{"compound": "NaYSSe", "space_group": "#160", "system": "+4.5% shear strain between [0001] and [1-100]", "method": "AM05", "theoretical minimum direct band gap [eV]": 2.744}